Simulation summary

Calculations on TiSnPtS6 in P3m1 ((0001) in-plane biaxial strain of +1.6%, no out-of-plane cell relaxation) with ωB97X yield a calculated lowest direct bandgap of 5.399 eV.
Calculations on Mo2O2ICl7 in P1 (at 2 GPa) with HLE17 yield an electron effective mass of 1.46 m0.
With PBEsol, we obtain for PrNi5 in P6/mmm ((0001) in-plane biaxial strain of +2.4%, no out-of-plane cell relaxation) (remark: doubtful) a spin polarization around the Fermi energy of 82.60 %, a largest local spin magnetic moment μ_spin of 1.757 μB and a strain energy per atom of -30.27 meV per atom.
With r2SCAN, we obtain for Sr5PbS6 in P-31m a D_calc of 4.170 g cm⁻³, an average nearest-neighbour interatomic distance of 3.029 angstrom, a lattice constant a of 7.253 angstrom, a c-axis lattice parameter of 7.322 angstrom and an average of the 6 shortest interatomic distances from the S site of 3.033 angstrom.
Calculations on Ni4AuIn in C2/m (at the lattice parameters of Pd4AuIn) with r2SCAN yield an electronic density of states near the Fermi level (within about 0.2 eV) of 1.238 states/eV per atom, a spin polarization around the Fermi energy of -70.29 % and a largest local spin magnetic moment μ_spin of 0.758 μB.
With LDA, we obtain for ZnRhSi2 in P4/nmm (+3% uniaxial strain along [010]) an electronic density of states near the Fermi level (within about 0.2 eV) of 0.295 states/eV per atom, a strain energy per atom of 4.302 meV per atom and a stress along the uniaxial loading direction (positive for tension) of 2.631 GPa.
With PET-OMat-S (machine-learned potential), we obtain for YInAl2N4 in C2/m a K0 of 186 GPa.
With r2SCAN, we obtain for Sc2GeO5 in C2/c (-1% uniaxial strain along [010]) a lattice constant a of 10.95 angstrom, a lattice parameter b of 10.39 angstrom, a c-axis lattice parameter of 10.68 angstrom, a D_calc of 3.983 g cm⁻³, an average nearest-neighbour interatomic distance of 1.865 angstrom and a shortest Sc nearest-neighbour distance of 2.035 angstrom.
Calculations on C4H4GaI3N2 in P-1 with HSE06+D3(BJ) yield a calculated lowest direct bandgap of 3.346 eV.
Calculations on Hf2SnS4Se2 in P3m1 (-0.75% isotropic strain within the (0001) plane) with r²SCAN+D3(BJ) yield a median photon energy hν for optical transitions of 5.064 eV, a strain energy per atom of 1.489 meV per atom and a mean biaxial stress (tension positive) of -1.280 GPa.
With MVS, we obtain for NaCl-type InSb (under 1 GPa) a calculated VBM–CBM gap of 0.00 eV. Experimentally, InSb (cubic, F-43m) at ambient pressure has a band gap of 0.18 eV (300 K).
With r2SCAN, we obtain for Ti5PbSi2 in I4/mcm an average volume per atom of 16.9 A^3/atom.
With B3PW91, we obtain for FrNa2LiCu2P2 in C2/m (under 2 GPa) (remark: doubtful) a strong-absorption onset (α = 10 μm⁻¹) of 2.255 eV, a reflectivity at 589 nm of 30.73 %, a RI at 589 nm of 3.464, an absorption index k at 589 nm of 0.270, a RI at 193 nm of 1.505 and an absorption index k at 193 nm of 1.801.
Calculations on Hf2Co3Zn in P-3m1 with HLE17 yield an electronic density of states near the Fermi level (within about 0.4 eV) of 0.481 states/eV per atom, a spin polarization around the Fermi energy of 14.90 % and a largest local spin magnetic moment μ_spin of 1.145 μB.
With PBEsol, we obtain for CoFeAs in P4/nmm an electronic density of states near the Fermi level (within about 0.2 eV) of 0.622 states/eV per atom, a spin polarization around the Fermi energy of -55.00 %, a Hill-averaged shear modulus GH of 74.45 GPa, a VRH Young's modulus of 197.1 GPa, an elastic tensor component C11 of 255.5 GPa and an elastic tensor component C12 of 147.3 GPa.
With HSEsol, we obtain for ZnInAsSe in R3m (+4.5% isotropic strain within the (0001) plane) a calculated lowest direct bandgap of 0.706 eV and a median photon energy hν for optical transitions of 4.172 eV.